Calculated properties

Within r2SCAN+rVV10, the reaction SiHSiH3(g) + H* → SiH2(SiH3)* (insertion in a surface bond) at a surface Si atom at a step's edge on stepped Si(001)-2x1:H surface, SB steps, no rebonding at the edge (4.73 nm² surface cell) is found to have a d_Si-Si (new bond, final state) of 2.37 Å and a Si-H bond length of the newly formed bond in the product of 1.50 Å.